{"compound": "a free-standing (101) film of 6 cation layers cut from tetragonal (P42/nmc) HfO2", "system": "indexed on a 3.6 × 3.6 × 5.2 Å cell, with 2 H2O taken up on each face, doped with 1 Al for Hf and 1 interstitial H per 45 Å² cell, dopants in the second cation layer at the face with the lower vacuum level before doping", "method": "r2SCAN+rVV10", "remark": "not checked against measurements; the doped film is only metastable", "E_sol (from α-Al2O3 and H₂O, releasing m-HfO₂) [eV per Al]": 0.447}